Relaxed structures from a DFT study of these cases:
- a Si vacancy with added 2 H near the interface of HfSiO4 on Si(001)
- a Si vacancy near the interface of HfSiO4 on Si(001)

They can include metastable forms and reference structures, such as a clean host or a free molecule. Learned potentials proposed many of the starting structures, and made any amorphous part.

A periodic cell (H6Hf19O88Si122), relaxed in r2SCAN:
235
Lattice="10.8885 0 0 0 10.8885 0 -1.2979 0.0441 32.6726" pbc="T T T"
O 9.281 1.425 0.141
O 1.25 3.931 0.063
O 3.634 6.815 0.078
Si 4.863 5.766 0.429
Si 5.66 10.236 0.438
Si 0.29 5.212 0.457
Si 8.139 2.497 0.631
Si 7.473 8.643 0.613
Si 10.383 0.342 0.693
Si 2.325 2.875 0.742
Si 2.583 7.92 0.72
Si 9.372 4.169 1.736
Si 6.522 1.226 1.765
Si 6.5 6.86 1.781
Si 3.89 4.14 1.899
Si 3.886 9.517 1.856
Si 9.229 9.558 1.881
Si 1.087 1.403 2.04
Si 1.147 6.715 2.06
Si 7.936 5.481 3.088
Si 5.237 2.676 3.15
Si 10.604 8.163 3.222
Si 2.514 10.878 3.23
Si 7.9 0.013 3.28
Si 10.629 2.833 3.292
Si 5.179 8.133 3.276
Si 2.553 5.416 3.383
Si 6.614 4.073 4.497
Si 3.857 1.374 4.58
Si 9.277 1.406 4.603
Si 9.243 6.804 4.569
Si 1.132 9.511 4.57
Si 6.558 9.511 4.623
Si 1.133 4.086 4.688
Si 3.878 6.81 4.695
Si -0.219 0.016 5.926
Si 5.273 5.412 5.947
Si 2.498 2.698 5.994
Si 7.93 2.752 5.951
Si 10.631 5.475 5.963
Si 2.482 8.182 5.982
Si 7.93 8.157 5.98
Si 5.195 10.887 5.953
Si 1.133 1.336 7.349
Si 6.576 1.358 7.286
Si 3.88 4.079 7.314
Si 9.293 4.095 7.331
Si 1.121 6.818 7.319
Si 6.585 6.788 7.349
Si 3.842 9.541 7.348
Si 9.332 9.532 7.309
Si 7.941 10.886 8.644
Si -0.229 2.724 8.688
Si 5.227 2.694 8.656
Si 7.948 5.442 8.713
Si 2.505 5.463 8.656
Si -0.182 8.187 8.697
Si 5.207 8.162 8.699
Si 2.491 10.879 8.739
Si 9.278 1.347 10.027
Si 6.566 4.04 10.024
Si 1.163 4.099 10.021
Si 9.332 6.831 10.028
Si 6.595 9.533 10.037
Si 3.876 1.37 10.054
Si 3.833 6.813 10.073
Si 1.182 9.498 10.136
Si 5.262 0.018 11.425
Si 7.918 2.703 11.406
Si 2.535 2.757 11.395
Si 5.179 5.38 11.356
Si -0.178 5.486 11.372
Si 7.962 8.165 11.387
Si -0.27 10.859 11.389
Si 2.603 8.175 11.583
Si 1.14 1.353 12.629
Si 6.616 6.69 12.623
Si 9.326 4.099 12.653
Si 6.547 1.389 12.833
Si 3.85 4.108 12.841
Si 1.121 6.805 12.846
Si 9.25 9.546 12.807
Si 4.022 9.626 12.933
H 5.759 7.523 13.494
Si -0.223 2.7 13.938
Si 7.926 5.366 14.04
Si 2.479 0.07 14.054
Si 5.171 2.734 14.241
Si 2.425 5.403 14.229
Si -0.294 8.174 14.168
Si 7.838 10.858 14.197
H 4.21 7.717 14.603
Si 9.299 1.434 15.305
Si 0.986 4.018 15.424
Si 9.069 6.864 15.428
Si 1.155 9.586 15.405
Si 3.646 1.44 15.546
Si 6.37 9.58 15.537
Si 6.611 4.08 15.552
Si 3.702 6.779 15.651
Si -0.137 0.198 16.622
Si -0.536 5.334 16.593
Si 5.61 5.887 16.657
Si 8.345 2.979 16.792
Si 7.223 7.623 16.785
Si 4.865 10.819 16.829
Si 1.972 2.479 16.913
Si 2.692 8.54 16.861
O 9.335 4.223 17.258
O 0.888 1.278 17.397
O 3.831 9.642 17.53
H 9.987 10.322 17.636
O 0.316 6.196 17.675
O 5.306 0.844 18.127
O 8.18 2.056 18.095
H 5.285 5.548 18.066
O 1.986 8.29 18.319
O 2.32 3.026 18.395
O 7.52 7.646 18.416
Hf 0.512 7.197 19.319
O 3.081 0.669 19.623
Si 4.716 1.027 19.613
O 9.841 8.602 19.757
O -0.369 0.479 19.85
Hf 3.117 9.449 19.915
Hf 8.78 1.751 19.962
Hf 1.449 2.125 19.987
O 9.712 5.921 19.953
O -0.189 3.293 20.118
O 4.081 7.763 20.088
O 5.017 2.478 20.231
O 4.255 5.073 20.238
O 7.441 0.427 20.302
O 1.871 6.284 20.335
Hf 8.146 7.341 20.289
O 8.248 3.665 20.441
O 1.196 9.229 20.397
Si -0.301 9.868 20.521
O 5.132 10.571 20.486
Si 9.638 4.427 20.683
Si 3.447 6.398 20.734
Si 4.169 3.65 21.005
O 2.63 3.197 21.107
O 7.529 9.018 21.238
Si 6.558 10.395 21.437
O 6.985 6.263 21.61
O 1.335 0.972 21.902
O 9.282 1.697 22.114
O 3.12 9.788 22.068
O -0.714 9.941 22.079
O 9.917 4.775 22.249
O 3.569 6.592 22.314
O 9.24 7.394 22.293
O 4.849 3.917 22.488
O 5.69 9.27 22.603
Si 2.62 0.325 22.729
O 6.869 0.585 22.659
O 3.796 1.377 22.922
Si 7.968 1.69 23.128
Si 9.618 6.077 23.174
Hf 7.311 8.029 23.164
Hf -0.232 0.422 23.322
Hf 6.502 5.077 23.293
Hf 4.089 8.213 23.32
O 7.265 3.125 23.367
O 5.701 6.984 23.878
O 8.207 5.934 24.007
O 2.041 8.015 24.015
O 1.811 0.039 24.118
O -0.002 6.223 24.144
Hf 4.574 2.698 24.187
O 8.856 1.016 24.359
O 7.816 9.146 24.645
Si 1.299 6.833 24.864
O 5.665 1.313 25.013
O -0.271 10.038 24.956
O 5.605 4.415 25.156
O 2.393 5.673 25.194
O 3.942 9.213 25.166
O 3.011 3.133 25.317
Hf 1.713 9.44 25.723
Hf 8.825 10.326 25.794
Si 2.513 4.403 26.194
O 0.925 7.686 26.191
Si 5.888 1.107 26.578
Si 4.508 9.272 26.689
O 7.42 0.684 26.928
O 1.059 4.273 26.929
O 9.814 1.176 26.954
O 5.642 8.175 27.06
O 5.034 10.739 27.071
Hf 5.702 4.437 27.193
O 1.183 10.622 27.227
O 5.602 2.509 27.295
O 3.577 4.633 27.43
O 8.965 9.18 27.404
O 3.145 9.098 27.529
O 7.621 4.719 27.724
Si 0.191 0.776 27.822
O 1.124 2.012 28.392
O 5.188 6.144 28.636
Si 5.796 7.653 28.615
Hf 8.394 1.095 28.682
Hf 0.594 4.092 28.776
O 9.562 3.209 28.881
Si 8.467 8.891 28.905
Si 8.641 4.603 28.975
O 7.38 7.677 28.992
O 3.543 0.846 29.053
O -0.927 5.614 29.051
O -0.601 0.306 29.192
O 7.832 10.263 29.475
Si 2.311 1.693 29.566
O 5.244 3.806 29.553
O 1.617 5.713 29.637
O 4.904 8.567 29.586
Hf 3.68 5.044 29.69
Hf 3.347 9.779 29.664
O 7.166 2.077 29.787
O -1.089 8.506 29.819
O 2.406 3.307 29.882
O 1.618 8.765 29.921
O 7.719 4.559 30.32
Si 6.547 3.406 30.432
Hf 0.179 7.011 30.39
O 1.585 0.657 30.594
Hf 0.201 10.091 30.732
O 3.994 5.382 31.578
O 3.864 10.26 31.565
O -0.93 6.085 31.724
H 6.606 8.287 31.918
O 6.138 3.195 31.974
O 0.426 8.414 32.059
O -1.018 10.779 32.052
H 1.732 2.215 32.324

A periodic cell (H6Hf19O88Si122, charge +1, net moment 1 μB), relaxed in r2SCAN:
235
Lattice="10.8885 0 0 0 10.8885 0 -1.2979 0.0441 32.6726" pbc="T T T"
O 1.228 3.929 0.049
O 9.259 1.421 0.132
O 3.616 6.81 0.074
Si 0.271 5.214 0.438
Si 4.847 5.764 0.424
Si 5.647 10.236 0.429
Si 8.119 2.494 0.621
Si 7.455 8.641 0.597
Si 10.364 0.34 0.678
Si 2.303 2.874 0.726
Si 2.567 7.918 0.711
Si 9.353 4.17 1.716
Si 6.501 1.224 1.752
Si 6.48 6.863 1.771
Si 3.866 9.517 1.839
Si 3.868 4.137 1.885
Si 9.209 9.555 1.863
Si 1.065 1.403 2.025
Si 1.126 6.713 2.045
Si 5.213 2.672 3.132
Si 7.914 5.478 3.066
Si 10.579 8.159 3.201
Si 2.49 10.875 3.208
Si 7.877 0.01 3.261
Si 10.605 2.834 3.27
Si 5.154 8.135 3.257
Si 2.53 5.414 3.365
Si 6.591 4.072 4.473
Si 9.216 6.801 4.545
Si 1.106 9.51 4.543
Si 3.831 1.37 4.555
Si 9.251 1.409 4.576
Si 6.525 9.514 4.6
Si 1.105 4.086 4.664
Si 3.854 6.809 4.672
Si 5.171 0.007 5.934
Si 10.639 0.015 5.892
Si 7.907 2.754 5.928
Si 5.247 5.409 5.92
Si 10.6 5.471 5.938
Si 7.889 8.149 5.944
Si 2.469 2.693 5.961
Si 2.455 8.182 5.954
Si 1.096 1.34 7.312
Si 6.551 1.372 7.267
Si 3.85 4.071 7.277
Si 9.266 4.095 7.313
Si 1.091 6.815 7.281
Si 6.558 6.778 7.324
Si 3.814 9.543 7.315
Si 9.279 9.536 7.254
Si 5.21 2.718 8.639
Si 2.468 5.442 8.611
Si -0.252 8.177 8.623
Si 7.915 10.891 8.614
Si -0.259 2.719 8.669
Si 7.916 5.435 8.698
Si 5.176 8.162 8.661
Si 2.458 10.887 8.696
Si 3.835 1.391 10.007
Si 9.239 1.352 10.011
Si 1.134 4.092 9.998
Si 6.535 4.06 10.039
Si 3.802 6.791 10.003
Si 9.302 6.83 9.995
Si 1.072 9.525 10.027
Si 6.576 9.524 9.992
Si -0.23 5.464 11.342
Si 5.246 0.024 11.368
Si 7.872 2.677 11.409
Si 2.527 2.773 11.383
Si 5.156 5.433 11.369
Si 2.418 8.1 11.402
Si 7.956 8.18 11.357
Si -0.298 10.874 11.378
Si 3.651 9.711 12.523
Si 1.131 1.367 12.61
Si 9.285 4.087 12.64
Si 6.6 6.764 12.632
Si 3.846 4.127 12.831
Si 1.061 6.776 12.821
Si 9.242 9.541 12.795
Si 6.501 1.358 12.857
H 5.824 7.694 13.505
Si -0.203 2.742 13.946
Si 7.899 5.378 14.028
Si 2.45 0.043 14.069
Si 5.166 2.757 14.242
Si 2.456 5.459 14.209
Si -0.312 8.161 14.153
Si 7.855 10.853 14.205
H 4.224 7.92 14.583
Si 9.3 1.465 15.28
Si 1.054 4.037 15.434
Si 9.089 6.829 15.418
Si 1.123 9.561 15.409
Si 3.692 1.405 15.523
Si 6.605 4.108 15.568
Si 3.744 6.902 15.58
Si 6.745 9.705 15.958
Si -0.163 0.2 16.597
Si -0.496 5.324 16.598
Si 5.614 5.961 16.628
Si 8.355 2.986 16.806
Si 2.002 2.443 16.909
Si 7.341 7.58 16.879
Si 2.696 8.568 16.878
Si 4.905 10.827 16.874
O 9.369 4.213 17.25
O 0.894 1.259 17.328
O 3.853 9.657 17.511
H 9.958 10.342 17.622
O 0.319 6.22 17.672
H 5.19 5.623 18.012
O 8.204 2.047 18.095
O 5.284 0.893 18.152
O 2.005 8.306 18.329
O 2.343 2.967 18.395
O 7.622 7.499 18.489
Hf 0.544 7.186 19.343
O 3.102 0.655 19.668
Si 4.732 1.028 19.659
O 9.874 8.585 19.782
O -0.33 0.457 19.856
Hf 8.815 1.726 19.974
Hf 1.491 2.125 20.046
O 9.788 5.896 20.011
Hf 3.146 9.442 19.982
O 4.126 7.76 20.07
O -0.146 3.276 20.159
O 7.481 0.395 20.307
O 5.051 2.468 20.283
O 4.321 5.068 20.257
O 1.933 6.265 20.307
O 8.29 3.647 20.44
Hf 8.207 7.294 20.38
O 1.224 9.195 20.435
Si -0.271 9.852 20.544
O 5.166 10.557 20.498
Si 9.677 4.4 20.729
Si 3.501 6.396 20.728
Si 4.216 3.657 21.044
O 2.669 3.22 21.129
O 7.562 8.993 21.273
Si 6.594 10.373 21.455
O 7.021 6.232 21.666
O 1.363 0.969 21.922
O 9.304 1.682 22.113
O 3.147 9.785 22.097
O -0.688 9.934 22.099
O 9.916 4.741 22.303
O 3.598 6.607 22.306
O 9.273 7.372 22.344
O 4.874 3.92 22.532
O 5.712 9.254 22.621
O 6.893 0.579 22.663
Si 2.646 0.324 22.759
O 3.817 1.381 22.932
Si 7.995 1.68 23.135
Si 9.641 6.051 23.229
Hf 7.328 8.017 23.21
Hf -0.209 0.411 23.348
O 7.305 3.119 23.383
Hf 6.535 5.052 23.353
Hf 4.119 8.198 23.356
O 5.718 6.975 23.918
O 2.068 8.005 24.04
O 1.831 0.038 24.141
O 8.232 5.928 24.068
Hf 4.57 2.695 24.225
O 0.035 6.195 24.174
O 8.884 1.011 24.364
O 7.819 9.158 24.669
Si 1.328 6.824 24.891
O 5.66 1.297 25.029
O -0.254 10.029 24.972
O 5.613 4.395 25.184
O 2.429 5.67 25.216
O 3.962 9.228 25.18
O 3.001 3.119 25.343
Hf 1.732 9.433 25.748
Hf 8.843 10.331 25.815
Si 2.515 4.397 26.216
O 0.945 7.679 26.213
Si 5.897 1.099 26.594
Si 4.527 9.268 26.703
O 7.438 0.696 26.93
O 1.055 4.282 26.937
O -1.061 1.178 26.956
O 5.647 8.157 27.068
O 5.066 10.723 27.106
Hf 5.704 4.427 27.229
O 5.601 2.498 27.308
O 1.189 10.612 27.251
O 8.966 9.175 27.412
O 3.575 4.62 27.454
O 3.155 9.097 27.531
O 7.623 4.713 27.741
Si 0.199 0.778 27.83
O 1.132 2.016 28.392
Si 5.797 7.65 28.628
Hf 8.4 1.103 28.691
O 5.186 6.143 28.652
Hf 0.595 4.092 28.783
O 9.565 3.208 28.896
Si 8.464 8.894 28.914
Si 8.643 4.602 28.991
O 7.38 7.678 29.008
O 3.546 0.848 29.053
O -0.926 5.614 29.058
O -0.598 0.315 29.199
O 5.248 3.809 29.547
O 7.834 10.27 29.478
Si 2.317 1.695 29.568
O 1.618 5.715 29.641
O 4.902 8.569 29.591
Hf 3.674 5.045 29.694
Hf 3.344 9.781 29.656
O 7.166 2.078 29.796
O -1.088 8.512 29.821
O 2.407 3.307 29.894
O 1.616 8.764 29.921
O 7.72 4.558 30.335
Si 6.544 3.407 30.433
Hf 0.177 7.015 30.383
O 1.589 0.656 30.593
Hf 0.202 10.093 30.729
O 3.993 5.378 31.584
O 3.856 10.263 31.559
O -0.943 6.094 31.716
H 6.587 8.281 31.903
O 6.115 3.195 31.971
O -1.027 10.78 32.045
O 0.414 8.416 32.056
H 1.711 2.209 32.313

A periodic cell (H6Hf19O88Si122, charge +2), relaxed in r2SCAN:
235
Lattice="10.8885 0 0 0 10.8885 0 -1.2979 0.0441 32.6726" pbc="T T T"
O 9.255 1.432 0.146
O 1.22 3.938 0.061
O 3.617 6.822 0.089
Si 0.267 5.226 0.432
Si 4.846 5.773 0.42
Si 5.64 10.244 0.426
Si 8.113 2.507 0.62
Si 7.453 8.651 0.594
Si 10.362 0.35 0.68
Si 2.299 2.882 0.725
Si 2.56 7.928 0.707
Si 9.348 4.185 1.719
Si 6.494 1.235 1.754
Si 6.477 6.875 1.771
Si 3.859 9.529 1.842
Si 3.864 4.147 1.886
Si 9.201 9.565 1.866
Si 1.062 1.416 2.032
Si 1.118 6.724 2.049
Si 5.209 2.684 3.131
Si 7.906 5.49 3.067
Si 10.573 8.171 3.201
Si 2.483 10.884 3.211
Si 7.87 0.022 3.26
Si 10.594 2.847 3.27
Si 5.146 8.147 3.255
Si 2.522 5.424 3.363
Si 6.588 4.081 4.474
Si 9.214 6.807 4.544
Si 1.102 9.517 4.545
Si 3.831 1.377 4.555
Si 9.248 1.416 4.577
Si 6.523 9.521 4.6
Si 1.104 4.09 4.665
Si 3.852 6.817 4.671
Si 5.168 0.017 5.934
Si 10.634 0.022 5.891
Si 7.901 2.764 5.928
Si 5.241 5.417 5.919
Si 10.593 5.478 5.937
Si 7.885 8.157 5.942
Si 2.466 2.698 5.96
Si 2.45 8.188 5.952
Si 9.279 9.538 7.25
Si 1.098 1.341 7.309
Si 6.553 1.377 7.267
Si 3.851 4.074 7.273
Si 9.268 4.095 7.311
Si 1.095 6.814 7.279
Si 6.559 6.781 7.321
Si 3.817 9.545 7.31
Si 5.206 2.726 8.639
Si 2.468 5.442 8.61
Si -0.254 8.179 8.616
Si 7.915 10.893 8.61
Si -0.259 2.721 8.666
Si 7.911 5.439 8.698
Si 5.176 8.167 8.657
Si 2.457 10.888 8.691
Si 9.243 1.349 10.004
Si 3.838 1.39 10
Si 1.138 4.087 9.994
Si 6.534 4.066 10.043
Si 3.808 6.792 9.998
Si 9.31 6.823 9.988
Si 1.078 9.517 10.018
Si 6.58 9.525 9.987
Si -0.229 5.457 11.338
Si 7.959 8.179 11.348
Si 5.241 0.022 11.36
Si 7.874 2.675 11.4
Si 2.53 2.77 11.378
Si 5.156 5.448 11.382
Si 2.418 8.093 11.396
Si -0.29 10.873 11.367
Si 3.652 9.704 12.515
Si 1.142 1.356 12.604
Si 9.287 4.076 12.634
Si 6.616 6.772 12.644
Si 6.493 1.367 12.848
Si 3.844 4.124 12.825
Si 1.067 6.763 12.813
Si 9.264 9.527 12.779
H 5.882 7.726 13.541
Si -0.215 2.715 13.938
Si 7.91 5.369 14.028
Si 2.455 0.033 14.068
Si -0.3 8.15 14.144
Si 5.168 2.765 14.24
Si 2.44 5.431 14.206
Si 7.849 10.833 14.169
H 4.183 7.89 14.552
Si 9.287 1.448 15.293
Si 1.039 4.008 15.433
Si 9.111 6.814 15.413
Si 1.124 9.549 15.401
Si 3.694 1.406 15.513
Si 6.607 4.118 15.574
Si 3.714 6.885 15.571
Si 6.833 9.759 15.996
Si -0.17 0.174 16.596
Si -0.487 5.309 16.607
Si 5.606 5.983 16.608
Si 8.344 2.982 16.82
Si 1.996 2.422 16.911
Si 7.377 7.577 16.874
Si 2.692 8.561 16.876
Si 4.905 10.836 16.866
O 0.889 1.236 17.31
O 9.368 4.203 17.253
O 3.887 9.631 17.438
H 9.955 10.312 17.621
O 0.334 6.212 17.667
H 5.219 5.677 18.01
O 8.199 2.027 18.094
O 5.293 0.873 18.154
O 2.004 8.33 18.329
O 2.337 2.944 18.393
O 7.632 7.487 18.479
Hf 0.551 7.185 19.343
O 3.105 0.634 19.654
Si 4.733 1.014 19.661
O 9.873 8.579 19.778
O -0.328 0.444 19.856
Hf 8.818 1.714 19.985
O 9.796 5.888 20.004
O 4.133 7.757 20.049
Hf 3.145 9.438 20.041
Hf 1.494 2.116 20.062
O -0.14 3.266 20.159
O 4.33 5.062 20.249
O 7.477 0.385 20.307
O 5.049 2.458 20.276
O 1.945 6.263 20.294
O 8.298 3.639 20.429
Hf 8.21 7.282 20.387
O 1.218 9.172 20.458
O 5.163 10.549 20.508
Si -0.275 9.84 20.553
Si 9.683 4.393 20.725
Si 3.515 6.394 20.717
Si 4.224 3.653 21.042
O 2.676 3.216 21.128
O 7.561 8.983 21.273
Si 6.595 10.362 21.463
O 7.024 6.222 21.663
O 1.367 0.957 21.925
O 9.302 1.675 22.111
O 3.147 9.782 22.12
O -0.696 9.929 22.104
O 9.92 4.734 22.298
O 3.607 6.617 22.294
O 9.278 7.363 22.334
O 4.88 3.915 22.529
O 5.713 9.243 22.627
O 6.894 0.571 22.667
Si 2.646 0.325 22.779
O 3.818 1.38 22.933
Si 7.996 1.673 23.137
Si 9.648 6.044 23.224
Hf 7.335 8.008 23.215
Hf -0.211 0.403 23.357
O 7.312 3.115 23.382
Hf 6.543 5.042 23.356
Hf 4.13 8.184 23.379
O 5.725 6.965 23.927
O 2.076 8.003 24.046
O 8.238 5.928 24.063
O 1.827 0.044 24.156
Hf 4.566 2.696 24.229
O 0.04 6.194 24.169
O 8.887 1.007 24.366
O 7.822 9.155 24.667
Si 1.332 6.821 24.893
O 5.655 1.299 25.031
O -0.255 10.022 24.978
O 5.614 4.392 25.181
O 2.434 5.667 25.214
O 3.962 9.232 25.19
O 2.999 3.115 25.348
Hf 1.729 9.429 25.758
Hf 8.84 10.326 25.821
Si 2.514 4.396 26.217
O 0.946 7.672 26.217
Si 5.895 1.102 26.596
Si 4.526 9.275 26.712
O 7.435 0.693 26.929
O 1.051 4.287 26.935
O -1.065 1.177 26.955
O 5.647 8.167 27.078
O 5.059 10.732 27.115
Hf 5.704 4.432 27.228
O 5.61 2.503 27.312
O 1.179 10.603 27.264
O 8.958 9.171 27.416
O 3.573 4.619 27.457
O 3.153 9.099 27.54
O 7.619 4.726 27.743
Si 0.194 0.78 27.831
O 1.13 2.019 28.389
Si 5.79 7.655 28.637
Hf 8.393 1.111 28.689
O 5.179 6.148 28.654
Hf 0.591 4.095 28.78
O 9.56 3.217 28.893
Si 8.454 8.9 28.918
Si 8.64 4.612 28.991
O 7.371 7.684 29.024
O 3.542 0.85 29.055
O -0.928 5.623 29.06
O -0.607 0.327 29.203
O 5.245 3.813 29.55
O 7.828 10.278 29.48
Si 2.312 1.699 29.567
O 1.615 5.72 29.64
O 4.892 8.571 29.601
Hf 3.67 5.048 29.689
Hf 3.335 9.783 29.652
O 7.166 2.082 29.808
O -1.095 8.521 29.825
O 2.401 3.31 29.895
O 1.603 8.765 29.922
O 7.719 4.566 30.338
Si 6.543 3.416 30.433
Hf 0.173 7.023 30.369
O 1.584 0.659 30.593
Hf 0.193 10.1 30.725
O 3.988 5.386 31.585
O 3.845 10.268 31.563
O -0.945 6.106 31.717
H 6.589 8.29 31.902
O 6.112 3.21 31.975
O 0.408 8.423 32.058
O -1.025 10.789 32.055
H 1.702 2.215 32.311

A periodic cell (H6Hf19O88Si122, charge +2), relaxed in r2SCAN:
235
Lattice="10.8885 0 0 0 10.8885 0 -1.2979 0.0441 32.6726" pbc="T T T"
O 9.24 1.422 0.135
O 1.206 3.929 0.054
O 3.599 6.81 0.077
Si 0.255 5.219 0.43
Si 4.832 5.765 0.419
Si 5.629 10.238 0.432
Si 8.101 2.499 0.614
Si 7.434 8.64 0.6
Si 10.347 0.342 0.672
Si 2.281 2.873 0.724
Si 2.551 7.92 0.708
Si 6.482 1.23 1.748
Si 9.332 4.177 1.708
Si 6.455 6.865 1.775
Si 3.844 9.521 1.839
Si 3.848 4.14 1.881
Si 9.189 9.559 1.859
Si 1.041 1.406 2.026
Si 1.105 6.717 2.043
Si 5.191 2.674 3.128
Si 7.89 5.478 3.063
Si 10.558 8.163 3.197
Si 2.466 10.876 3.206
Si 7.856 0.014 3.256
Si 10.579 2.841 3.265
Si 5.124 8.137 3.257
Si 2.508 5.417 3.36
Si 3.804 1.375 4.549
Si 6.561 4.077 4.469
Si 9.188 6.809 4.535
Si 1.077 9.517 4.542
Si 9.223 1.417 4.572
Si 6.495 9.523 4.591
Si 1.079 4.094 4.657
Si 3.82 6.815 4.675
Si 5.141 0.011 5.931
Si 10.612 0.025 5.89
Si 7.874 2.759 5.928
Si 5.216 5.411 5.918
Si 10.572 5.481 5.929
Si 7.856 8.155 5.931
Si 2.441 2.696 5.952
Si 2.419 8.189 5.96
Si 9.233 9.548 7.236
Si 1.069 1.35 7.307
Si 6.516 1.378 7.267
Si 3.816 4.075 7.268
Si 9.238 4.105 7.3
Si 1.044 6.826 7.286
Si 6.523 6.79 7.312
Si 3.782 9.554 7.311
Si 5.156 2.716 8.64
Si 2.433 5.449 8.601
Si -0.315 8.201 8.62
Si 7.881 10.896 8.614
Si -0.29 2.731 8.662
Si 7.885 5.447 8.691
Si 5.15 8.168 8.656
Si 2.429 10.896 8.691
Si 3.826 1.37 10.021
Si 9.211 1.361 9.998
Si 1.107 4.099 9.989
Si 6.524 4.051 10.016
Si 3.753 6.812 9.985
Si 9.255 6.83 10.007
Si 1.029 9.527 9.997
Si 6.53 9.54 9.995
Si 5.096 5.428 11.346
Si -0.254 5.474 11.347
Si 7.84 2.675 11.409
Si 2.494 2.765 11.361
Si 2.368 8.148 11.353
Si 7.896 8.219 11.405
Si -0.32 10.889 11.355
Si 5.192 10.89 11.389
Si 6.674 6.597 12.534
Si 1.105 1.373 12.605
Si 9.255 4.092 12.623
Si 3.74 9.536 12.631
Si 6.492 1.334 12.849
Si 3.838 4.087 12.811
Si 1.052 6.809 12.786
Si 9.246 9.566 12.798
H 4.465 8.579 13.544
Si -0.19 2.78 13.932
Si 2.445 0.047 14.005
Si 7.878 5.363 14.084
Si 2.482 5.48 14.146
Si -0.31 8.172 14.147
Si 5.165 2.733 14.238
Si 7.905 10.904 14.215
H 5.802 8.888 14.85
Si 9.362 1.475 15.283
Si 1.091 4.047 15.431
Si 9.116 6.821 15.416
Si 1.162 9.557 15.374
Si 3.693 1.372 15.499
Si 6.614 4.043 15.596
Si 3.655 6.637 15.793
Si 6.685 9.614 15.817
Si -0.118 0.183 16.596
Si -0.463 5.324 16.603
Si 5.677 5.914 16.663
Si 8.405 2.96 16.823
Si 4.94 10.811 16.846
Si 2.041 2.428 16.907
Si 7.395 7.593 16.902
Si 2.712 8.565 16.862
O 9.397 4.212 17.242
O 0.921 1.257 17.322
O 3.907 9.612 17.419
H 9.987 10.329 17.611
O 0.347 6.236 17.658
O 5.338 0.839 18.139
O 8.25 2.018 18.101
H 5.309 5.676 18.087
O 2.013 8.334 18.309
O 2.38 2.958 18.386
O 7.669 7.494 18.497
Hf 0.575 7.189 19.346
O 3.139 0.627 19.631
Si 4.771 1.004 19.642
O 9.9 8.58 19.785
O -0.296 0.44 19.856
Hf 8.849 1.706 19.995
O 9.831 5.887 20.009
O 4.158 7.75 20.018
Hf 3.179 9.437 20.048
Hf 1.528 2.111 20.05
O -0.102 3.265 20.162
O 4.363 5.056 20.242
O 7.502 0.383 20.312
O 5.08 2.452 20.253
O 1.977 6.256 20.275
O 8.333 3.636 20.427
Hf 8.243 7.28 20.405
O 1.249 9.164 20.451
O 5.19 10.545 20.508
Si -0.242 9.838 20.556
Si 9.717 4.39 20.728
Si 3.545 6.39 20.702
Si 4.259 3.644 21.032
O 2.711 3.206 21.118
O 7.589 8.983 21.284
Si 6.62 10.361 21.47
O 7.049 6.22 21.667
O 1.396 0.954 21.915
O 9.33 1.671 22.115
O 3.172 9.779 22.117
O -0.661 9.926 22.107
O 9.946 4.731 22.302
O 3.636 6.627 22.275
O 9.304 7.36 22.343
O 4.912 3.904 22.52
O 5.734 9.241 22.629
O 6.919 0.572 22.671
Si 2.67 0.324 22.775
O 3.844 1.377 22.927
Si 8.023 1.671 23.142
Si 9.671 6.039 23.232
Hf 7.355 8.004 23.224
Hf -0.184 0.401 23.362
O 7.35 3.117 23.382
Hf 6.566 5.033 23.363
Hf 4.153 8.18 23.384
O 5.744 6.961 23.931
O 2.099 7.997 24.045
O 8.26 5.925 24.067
O 1.851 0.043 24.152
Hf 4.576 2.697 24.229
O 0.061 6.189 24.176
O 8.913 1.004 24.368
O 7.84 9.158 24.668
Si 1.354 6.818 24.895
O 5.673 1.305 25.026
O -0.233 10.019 24.977
O 5.627 4.388 25.177
O 2.455 5.663 25.214
O 3.98 9.233 25.189
O 3.006 3.11 25.344
Hf 1.751 9.427 25.762
Hf 8.862 10.324 25.825
Si 2.523 4.391 26.217
O 0.967 7.671 26.217
Si 5.911 1.103 26.592
Si 4.54 9.279 26.713
O 7.448 0.686 26.925
O 1.06 4.285 26.931
O -1.053 1.173 26.954
O 5.664 8.174 27.079
O 5.064 10.74 27.108
Hf 5.713 4.432 27.233
O 5.626 2.504 27.308
O 1.192 10.604 27.261
O 8.971 9.162 27.414
O 3.583 4.612 27.456
O 3.165 9.099 27.536
O 7.627 4.726 27.744
Si 0.206 0.778 27.833
O 1.138 2.018 28.391
O 5.182 6.15 28.649
Si 5.8 7.655 28.638
Hf 8.402 1.107 28.689
Hf 0.598 4.094 28.778
O 9.568 3.213 28.891
Si 8.465 8.893 28.917
Si 8.648 4.607 28.993
O 7.381 7.678 29.024
O 3.548 0.848 29.061
O -0.921 5.618 29.059
O -0.598 0.321 29.201
O 5.254 3.817 29.538
O 7.836 10.273 29.472
Si 2.318 1.698 29.572
O 1.622 5.719 29.636
O 4.902 8.573 29.599
Hf 3.674 5.048 29.69
Hf 3.342 9.781 29.658
O 7.169 2.079 29.798
O -1.086 8.517 29.824
O 2.408 3.31 29.895
O 1.611 8.765 29.925
O 7.725 4.559 30.338
Si 6.546 3.41 30.429
Hf 0.178 7.019 30.377
O 1.585 0.661 30.598
Hf 0.198 10.099 30.73
O 3.986 5.381 31.585
O 3.842 10.263 31.566
O -0.948 6.101 31.714
H 6.563 8.277 31.907
O 6.103 3.201 31.964
O -1.037 10.785 32.045
O 0.403 8.422 32.057
H 1.688 2.205 32.314
